{"compound": "clean Co(0001)", "system": "C atom (bonded to H and 2 C, and to 3 Co of the surface) of intact adsorbed CoCp2, surface concentration Γ = 1.19 nm⁻²", "method": "r2SCAN+rVV10", "remark": "partly dissociated, with a bond stretched by over 18%; at best metastable, as a reacted form is lower", "carbon–hydrogen bond length [Å]": 1.11, "r(C-C) [Å]": 1.45, "shortest C–Co bond length to the surface [Å]": 2.22, "largest C(adsorbate)–Co(surface) bond distance [Å]": 2.40, "z coordinate relative to the highest non-hydrogen atom of the slab without adsorbate [Å]": 1.9}
{"compound": "clean Ir(111)", "system": "C atom (bonded to 2 H and 2 C; one of 5 alike) of intact adsorbed (1,5-cyclooctadiene)(ethylcyclopentadienyl)iridium, surface concentration Γ = 0.63 nm⁻²", "method": "r2SCAN+rVV10", "remark": "partly dissociated, with a bond stretched by over 18%", "carbon–hydrogen bond length [Å]": 1.10, "r(C-C) [Å]": 1.52, "z coordinate relative to the highest non-hydrogen atom of the slab without adsorbate [Å]": 3.0}
{"compound": "hydroxylated (0001) surface of hexagonal La2O3 with 10.0 OH groups per nm²", "system": "C atom (in C7H11HfN; bonded to 3 H and N; one of 2 alike) of the adsorbed product of the step O-H* + O-Hf(C5H5)(NMe2)2* → (O)2Hf(C5H5)(NMe2)* + HNMe2 (earlier: HfCp(NMe2)3 binds at O-H and loses NMe2 as HNMe2), surface concentration Γ = 0.83 nm⁻²", "method": "r2SCAN+rVV10", "remark": "one of several forms of this termination; the surface is metastable, as it has a lower form; the product may have lower forms", "carbon–hydrogen bond length [Å]": 1.10, "carbon–nitrogen bond length [Å]": 1.46, "z coordinate relative to the highest non-hydrogen atom of the slab without adsorbate [Å]": 2.5}
{"compound": "a-Al2O3 functionalized with OH at 7.2 groups/nm²", "system": "C atom (in C12H33N4Zr; bonded to 3 H and N; one of 4 alike) of reacted Zr(NEtMe)4 (turned into C12H33N4Zr (with H from the slab, on O)), surface concentration Γ = 0.45 nm⁻²", "method": "r2SCAN+rVV10", "remark": "one small patch, and a learned potential made the glass; the surface is metastable, as it has a lower form; other products may be lower", "carbon–hydrogen bond length [Å]": 1.10, "carbon–nitrogen bond length [Å]": 1.45, "z coordinate relative to the highest non-hydrogen atom of the slab without adsorbate [Å]": 3.6}
{"compound": "clean W(110)", "system": "C atom (bonded to H and 2 C, and to 2 W of the surface) of intact adsorbed tricarbonyl(1,3-cyclohexadiene)ruthenium, surface concentration Γ = 0.88 nm⁻²", "method": "r2SCAN+rVV10", "remark": "partly dissociated, with a bond stretched by over 18%", "carbon–hydrogen bond length [Å]": 1.14, "shortest C–C bond [Å]": 1.46, "longest C–C bond length [Å]": 1.50, "shortest C–W bond length to the surface [Å]": 2.22, "largest C(adsorbate)–W(surface) bond distance [Å]": 2.51, "z coordinate relative to the highest non-hydrogen atom of the slab without adsorbate [Å]": 2.0}
{"compound": "bare Cu2O (111) substrate", "system": "C atom (in C4H10Al; bonded to 2 H, C and Al; one of 2 alike) of reacted AlEt3 (split into C4H10Al (on Cu and O) and C2H5O (with O from the slab, with no bond to the surface)), surface concentration Γ = 0.81 nm⁻²", "method": "r2SCAN+rVV10", "remark": "another termination may be more stable; the surface is metastable, as it has a lower form; other products may be lower", "carbon–hydrogen bond length [Å]": 1.10, "r(C-C) [Å]": 1.54, "carbon–aluminum bond length [Å]": 2.00, "z coordinate relative to the highest non-hydrogen atom of the slab without adsorbate [Å]": 2.3}
{"compound": "Si0.5Ge0.5(100)-2×1 with 1 ML of H (one on every dimer atom)", "system": "C atom (in CH3Zn; bonded to 3 H and Zn) of reacted ZnMe2 (split into CH3Zn (on Ge) and CH3 (on Si)), surface concentration Γ = 0.82 nm⁻²", "method": "r2SCAN+rVV10", "remark": "one random arrangement of the alloy; other products may be lower", "carbon–hydrogen bond length [Å]": 1.09, "carbon–zinc bond length [Å]": 1.92, "z coordinate relative to the highest non-hydrogen atom of the slab without adsorbate [Å]": 4.2}
{"compound": "hydroxylated (-111) surface of monoclinic ZrO2 with 4.5 bridging OH groups per nm²", "system": "C atom (bonded to 3 H and C; one of 3 alike) of intact adsorbed tBuCOOH, surface concentration Γ = 0.75 nm⁻²", "method": "r2SCAN+rVV10", "remark": "at best metastable, as a reacted form is lower", "carbon–hydrogen bond length [Å]": 1.09, "r(C-C) [Å]": 1.54, "z coordinate relative to the highest non-hydrogen atom of the slab without adsorbate [Å]": 4.1}